α-cristobalite SiO2(101) with 4.9 F per nm², surface F atom (bonded to Si, and to Hf of the adsorbate; level with the adsorbate-free surface's top heavy atom) beside intact adsorbed HfCl4, coverage 0.61 per nm² by r2SCAN+rVV10 => d_F-Si 1.60 Å, surface–adsorbate F–Hf bond length 2.56 Å